According to r2SCAN+rVV10 with HSE06 band edges, a missing Al atom (v_{Al}) in AgAlTe₂ (No. 122) has a transition level ε(-/0) measured from the VBM of 0.41 eV, a transition level ε(-/0) measured down from the CBM of 1.71 eV, a transition level ε(2-/-) measured from the VBM of 0.88 eV, a transition level ε(2-/-) measured down from the CBM of 1.24 eV, a transition level ε(3-/2-) measured from the VBM of 1.33 eV and a transition level ε(3-/2-) measured down from the CBM of 0.79 eV.
According to r2SCAN, the (001) surface of La2RhGa (P21/m) (ending in La over Ga) has a Δz of surface La (positive away from the slab center) of -0.10 angstrom.
According to r2SCAN+rVV10 with HSE06 band edges, interstitial O (Oᵢ) in CsAgO (No. 139) (in the growth that favours it most) (remark: further charges may be stable) has a defect formation energy of the 0 charge state for E_F at the valence band edge of 1.75 eV, a defect formation energy of the -1 charge state for E_F at the valence band edge of 2.85 eV and a defect formation energy of the -2 charge state for E_F at the valence band edge of 5.25 eV.
According to r2SCAN, Ni₂MnGa(112) surface (No. 139) (terminated by Ni₂MnGa over Ni₂MnGa) has a local magnetic moment of the topmost Ni atoms of 0.49 Bohr magnetons and a local magnetic moment of the topmost Mn atoms of 3.94 Bohr magnetons.
According to r2SCAN with HSE06 band edges, Co on Ge's site in diamond-cubic Ge (Fd-3m) (in the growth that favours it most) (remark: further charges may be stable) has a defect formation energy of the +1 charge state for E_F at the valence band edge of 2.11 eV, a defect formation energy of the 0 charge state for E_F at the valence band edge of 1.70 eV, a defect formation energy of the -1 charge state for E_F at the valence band edge of 1.86 eV, a defect formation energy of the -2 charge state for E_F at the valence band edge of 2.63 eV and a defect formation energy of the -3 charge state for E_F at the valence band edge of 3.69 eV.
According to r2SCAN, a chemically disordered alloy of GaAlO₃ (No. 167) has a heat of formation of -2.68 eV/atom.
According to r2SCAN, a neutral missing Co atom (v_{Co}) in Hf₃Co₂Si₃ (No. 63) (Co-rich) has an E_form of 1.68 eV.
According to HSE06, antisite Hg on the Te sublattice (Hg_{Te}) in Hg₂BeTe₃ (No. 36) (site 4a at 0 0.37 0.84) (remark: further charges may be stable) has a transition level ε(0/2+) measured from the VBM of 0.57 eV, a transition level ε(0/2+) measured down from the CBM of 0.65 eV, a transition level ε(2-/0) measured from the VBM of 1.07 eV and a transition level ε(2-/0) measured down from the CBM of 0.15 eV.
At the r2SCAN level, the (001) surface of DyPd2Si2 (I4/mmm) (ending in Dy over Si and, on the other side, ending in Si over 2 Pd) shows an avg. surface energy γ_s of 1.80 J/m² and a mean tensile surface stress τ (in-plane average) of 0.2 N/m.
At the r2SCAN with HSE06 band edges level, P at the Si position (P_{Si}) in Ti₂Pt₂SnSi (No. 6) (site 1b at 0.12 0.5 0.88) (remark: further charges may be stable) shows a transition level ε(0/+) measured from the VBM of 1.42 eV and a transition level ε(0/+) measured down from the CBM of 0.02 eV.
At the r2SCAN level, Ca₂FeRhO₆(001) surface (No. 2) (terminated by half a plane of Fe over O) shows a work function φ of 4.39 eV.
According to r2SCAN+rVV10, Ba₆RhN₂ (No. 12) has a net magnetization of 0.05 μ_B/atom.
At the r2SCAN level, the (100) surface of Hf3P2 (Pnma) (ending in Hf over P) shows an average surface stress (f_xx + f_yy)/2 (positive in tension) of 0.4 N/m.
At the r2SCAN+rVV10 level, HgCd₂Te₂Se(100) surface (No. 36) (terminated by Cd over Te, from the bulk band edges) shows a valence band maximum below the vacuum level of 5.42 eV.
According to DD-RSH-CAM, Hf on Zn's site in ZnInGaO4 (R3m) (remark: further charges may be stable) has a transition level ε(+/2+) measured from the VBM of 4.36 eV, a transition level ε(+/2+) measured down from the CBM of 0.11 eV, a transition level ε(0/+) measured from the VBM of 4.44 eV and a transition level ε(0/+) measured down from the CBM of 0.03 eV.
According to r2SCAN with HSE06 band edges, C at the N position (C_{N}) in pyrite-type GeN₂ (No. 205) (in equilibrium with the phases into which the crystal would decompose) (remark: further charges may be stable) has a defect formation energy of the -1 charge state for E_F at the valence band edge of 2.38 eV.